With HSE12s, we obtain for BaPt2Zn2 (space group I4/mmm) a calculated energy band gap of 0.00 eV. Calculations on the (110) surface of MgPd2Zn (space group P4/mmm) (6.2 Å film) with vdW-DF3-opt1 yield a calculated energy band gap of 0.00 eV. With HISS+SOC, we obtain for In3GaSbAs3 (space group Pm) a calculated energy band gap of 0.45 eV. With PBEsol0, we obtain for Sr₂NbSbO₇ (space group Cm, No. 8) a calculated energy band gap of 4.59 eV. Calculations on the (101) surface plane of ordered Ba₂.₅Ca₀.₅Mg₂ (space group P4/mmm, No. 123) (8.4 Å slab) with r2SCAN+SOC yield a calculated energy band gap of 0.00 eV. Calculations on the (110) surface plane of Sr₄ZnIn (space group P4/mmm, No. 123) (5.6 Å slab) with HSE06 yield a calculated energy band gap of 0.00 eV. With HSE03, we obtain for the (110) surface of RbLiZnO2 (space group C2/m) (12.7 Å film) a calculated energy band gap of 2.69 eV. Calculations on a (10-10) thin film of Y₄PdZn₂Al (approximately 7 Å thick, {211} in cubic notation) with r2SCAN yield a calculated energy band gap of 0.00 eV. Calculations on the (110) surface of LaYAg2 (space group Fm-3m) (5.2 Å film) with HSE06 yield a calculated energy band gap of 0.00 eV. Calculations on NbRuGe (space group P-6m2, No. 187) with r2SCAN yield a calculated energy band gap of 0.00 eV. Calculations on the (0001) surface plane of MoPt₃Pd₃ (space group P6₃/m, No. 176) (9.0 Å slab) with PBEsol yield a calculated energy band gap of 0.00 eV. With HISS, we obtain for Mn₆Fe₆Co₂Ni (space group Cm, No. 8) a calculated energy band gap of 0.00 eV. With PBEsol, we obtain for B2 GdAl a calculated energy band gap of 0.00 eV. With LDA, we obtain for the (100) surface of TiTa2W8 (space group C2/m) (15.6 Å film) a calculated energy band gap of 0.00 eV. Calculations on Y2Sc3 (space group I4/mmm) with HLE17 yield a calculated energy band gap of 0.00 eV. Calculations on the (100) surface plane of NbNiGe (space group Pnma, No. 62) (6.2 Å slab) with vdW-DF3-opt1 yield a calculated energy band gap of 0.00 eV. With HISS, we obtain for the (10-10) surface of Zr2Fe3Si (space group P63/mmc) (12.8 Å film) a calculated energy band gap of 0.00 eV. With HSE06, we obtain for the (100) surface plane of LaYBi (space group P4/nmm, No. 129) (4.6 Å slab) a calculated energy band gap of 0.00 eV. Calculations on CoAsTe (space group P2₁3, No. 198) with HSE06 yield a calculated energy band gap of 1.06 eV. With HSE06+D3(BJ), we obtain for a 2D sheet of ordered In₀.₇₅Ga₀.₂₅Se₀.₇₅S₀.₂₅ (space group Pm, No. 6) (2 layers thick) a calculated energy band gap of 1.97 eV. Calculations on ordered ZrS₀.₂Se₁.₈ (space group Cm, No. 8) with LDA yield a calculated energy band gap of 0.25 eV. With HSE06, we obtain for a (110) thin film of Rb₂TeO₂F₄ (~10 Å slab cut parallel to the {10-10} planes of the hexagonal parent structure) a calculated energy band gap of 5.02 eV. With HISS+SOC, we obtain for a 2D sheet of Te₂O₃F₂ (space group P-1, No. 2) (1-layer slab) a calculated energy band gap of 5.47 eV. Calculations on Ag2PdSnF8 (space group P-1) with r2SCAN yield a calculated energy band gap of 1.24 eV.